## YCoAl₄ (001) (space group Pmma), NSP calculation
r²SCAN results
workfunction: 3.67 eV

## ScFe₂ (311) (space group Fd3̄m)
r²SCAN results
workfunction: 3.68 eV

## Nb₄VN₅ (101̄0) (space group P6₃/mmc)
r²SCAN results
workfunction: 4.88 eV

## B2 iron rhodium (210)
r²SCAN results
workfunction: 4.27 eV

## CsCl-type TiTc (310)
r²SCAN results
workfunction: 3.72 eV

## VRhGe (space group Pnma), (210) surface
r²SCAN results
workfunction: 4.51 eV

## Hf₂TaC₂N (101̄2) (space group P6₃/mmc)
r²SCAN results
workfunction: 3.52 eV

## tetragonal dimanganese boride (101)
r²SCAN results
workfunction: 4.07 eV

## NbFe₄Si₂ (310) (space group P4₂/mnm)
r²SCAN results
workfunction: 4.26 eV

## MnCoGa₂ (101) (space group P4/mmm)
r²SCAN results
workfunction: 4.26 eV

## Ta₂CoB₂ (201) (space group P4/mbm)
PBEsol results
workfunction: 4.60 eV

## ScPtGa (210) (space group Pnma)
r²SCAN results
workfunction: 3.95 eV

## Mn₄Pd₃Zn (112) (space group Pmmm)
r²SCAN results
workfunction: 4.47 eV

## NiTi₃N₄ (101) (space group P2₁/m)
r²SCAN results
workfunction: 3.93 eV

## Ti₆Mo₂Ge (0001) (space group R3̄)
r²SCAN results
workfunction: 3.43 eV

## NaHgBi (space group Pnma), (210) surface
r2SCAN+rVV10 results
workfunction: 3.99 eV